Calculated properties

With r2SCAN+rVV10, we obtain for a normal Ge-O bond in the near-interface region of the GeO₂/Ge(001) stack (1.4 Å into the amorphous GeO2 from interface 1, total charge 0, reaction: among the atoms of Ge-O + H2O, a step that breaks Ge-O and O-H and forms Ge-O and O-H) (remark: one path at one site in one model; a more direct path may be much lower; more than one step, with one saddle converged; not checked against measurements) a forward barrier of 0.67 eV and a reverse barrier of 0.42 eV. With r2SCAN, we obtain for missing O atom near the interface of a SiO₂ film on Ge(001) (0.5 Å into the amorphous SiO2 from interface 1, total charge 0, reaction: Si-Ge + H2O → Si-OH + H-Ge) (remark: one path at one site in one model; may include a change elsewhere in the stack; more than one step, with one saddle converged; not checked against measurements) a forward barrier of 1.05 eV and a reverse barrier of 1.35 eV.